{"formula": "InGaZnO4 in a low-density amorphous state at 5.24 g/cm³", "case": "Ga atom (bonded to 4 O; 3.24 Å from the defect) at interstitial H (charge +1; as a hydroxyl; nearest metals Zn at 2.4 Å, In at 2.6 Å, In at 2.9 Å, In at 3.1 Å and Ga at 3.2 Å)", "xc": "LAK on r2SCAN geometries", "remark": "such values missed their lab check; a learned potential made the glass", "quadrupole coupling C_Q of ⁷¹Ga [MHz]": -25.3}